crystal	symmetry	case	functional	result
TiMoGeSi3	C2	-2.25% biaxial strain in the (001) plane	DFT-PBE	N(E) within ~0.2 eV of EF 0.397 states/eV per atom
LaNiGa2	Cmmm	external pressure of 6 GPa	DFT-PBEsol	N(E) within ~0.2 eV of EF 0.708 states/eV per atom
AuBiNb2O6	Pmm2	-	PET-MAD-S 1.6 (machine-learned potential)	V/N 13.5 A^3/atom
Ag2PbHfS4	C2/m	-	PET-OMat-S (machine-learned potential)	V/N 23.3 A^3/atom
MoSSe	P63mc	-	HSE06+D3(BJ)	calculated direct band gap 2.096 eV
Li2Fe3TeO8	P63mc	+1.5% isotropic strain within the (0001) plane	DFT-PBE	out-of-plane strain ε⊥ for the (0001) orientation -0.999 %
LaLuTaNbO8	P2	+2% isotropic strain within the (010) plane	DFT (r2SCAN)	a-axis lattice constant 5.282 Å; b-axis lattice constant 5.462 Å; unit cell dimension c 5.479 Å; ρ 7.561 g/cm^3; mean NN distance 1.999 Å; shortest bond length from Nb to its first coordination sphere 1.867 Å
TaNbBi2	Cm	-	DFT-PBEsol	ρ 12.85 g/cm^3; mean NN distance 2.850 Å; a-axis lattice constant 12.91 Å; b-axis lattice constant 3.804 Å; unit cell dimension c 7.622 Å; β (conventional cell) 107.2 deg